{"formula": "the gas-phase dissociative ionization e⁻ + SnF4(NMe3) → SnF3(NMe3)⁺ + F + 2 e⁻", "xc": "B2GP-PLYP-D3(BJ)//ωB97X-D3(BJ)", "remark": "not checked against measurements", "thermochemical threshold energy at 0 K [eV]": 11.93}